Simulation summary

trigonal LaAl2Pb2(10-11) slab (P-3m1), 10.9 Å film | LDA | electronic DOS in a window of about ±0.2 eV centered on the Fermi energy 0.496 states/eV per atom
cubic TaMn2Al (Fm-3m) | PBEsol | electronic DOS in a window of about ±0.2 eV centered on the Fermi energy 0.759 states/eV per atom | mean Fermi velocity ⟨v_F⟩ 2.317 10⁵ m/s | spin polarization near E_F -93.16 % | largest local spin magnetic moment μ_spin 1.111 Bohr magnetons
L10 AuCu (P4/mmm), (110) surface, 12.3 Å film | PBE (remark: doubtful) | electronic DOS in a window of about ±0.2 eV centered on the Fermi energy 0.265 states/eV per atom
orthorhombic TiOBr (Pmmn), sheet, 2 layers | LDA | electronic DOS in a window of about ±0.2 eV centered on the Fermi energy 0.517 states/eV per atom